Q: What does optB86b-vdW give for Hf6PtAl2 (P-62m)?
A: The theoretical band gap is 0.00 eV.

Q: What does rVV10 give for V3S2 (I4/mmm)?
A: The theoretical band gap is 0.00 eV.